First-principles data

[r2SCANh] BiTh2ON in P42/mmc, No. 131: net magnetization = 0.00 μB/atom